Computed values

Compound & Case & Functional & Remark & Result \\
\hline
hydroxylated α-cristobalite SiO$_{2}$(101) (4.9 OH/nm², single silanols) & etch step (*O)3SiBr + HCl(g) → (*O)3SiCl + HBr(g) (HCl replacing Br), periodic slab with a lateral area of 1.63 nm² & r²SCAN+rVV10 & not checked against measurements & adsorption energy before reaction (negative if bound) -0.46 eV; reaction energy (from the separated reactants to the separated products) -0.06 eV; reaction energy (from the separated reactants to the adsorbed products, before desorption) -0.36 eV; desorption energy of the gaseous product 0.30 eV \\
amorphous form of InGaZnO$_{4}$ & Zn atom (bonded to 3 O; to 4 O without the defect; 2.56 Å from the defect) at an O vacancy (charge 0; the missing O was bonded to 2 In and 1 Zn; nearest metals In at 1.7 Å, In at 2.0 Å, Zn at 2.6 Å, Ga at 3.4 Å and Ga at 3.7 Å) & r²SCAN & such values missed their lab check; a learned potential made the glass & quadrupole coupling C_Q of ⁶⁷Zn 51.5 MHz; field-gradient asymmetry η 0.33 \\